## 4H-SiC (P63mc) with O on 2.78% of the C sites (1.3×10²¹ cm⁻³), periodic array of neutral dopants, site beside 4 Si (quasi-cubic), at the undoped r2SCAN lattice, second-lowest competing form, site symmetry m
DFT-r2SCAN results
remark: not checked against measurements
energy relative to the preferred form with site symmetry m: 0.13 eV
avg. NN bond length at the O atom: 2.015 Å
shortest bond length around O: 1.787 Å
longest O nearest-neighbor bond length: 2.593 Å
distance of O from the ideal lattice position: 0.53 Å

## InGaZnO$_{4}$ (space group R3m) doped with 3.1×10²¹ cm⁻³ Sb on 25% of the Ga sites, crystal with Ga and Zn in separate layers, periodic array of neutral dopants, at the undoped r2SCAN lattice, a competing form, site symmetry 3m
DFT-r2SCAN results
remark: not checked against measurements
energy relative to the preferred form with site symmetry m: 0.80 eV
avg. NN bond length at the Sb atom: 2.122 Å
shortest bond length around Sb: 2.055 Å
longest Sb nearest-neighbor bond length: 2.333 Å
distance of Sb from the ideal lattice position: 0.11 Å